Calculated properties

Compound, Method, Remark, Reaction enthalpy at 298 K [kJ/mol], Reaction entropy at 298 K and 1 bar [J/(mol K)]
gas-phase reaction InH3 + HF → InH2F + H2, PBE0-D3(BJ), not checked against measurements, -59.3, -7